Q: What does r2SCAN give for Fe<sub>4</sub>CoNi<sub>3</sub>B<sub>4</sub> (space group Amm2, orthorhombic) (remark: doubtful: it includes the strain energy of another functional's geometry)?
A: The enthalpy of mixing ΔH<sub>mix</sub> from the Amm2 end members Co<sub>5</sub>Ni<sub>3</sub>B<sub>4</sub> and Fe<sub>5</sub>Ni<sub>3</sub>B<sub>4</sub> is -10.96 meV/atom.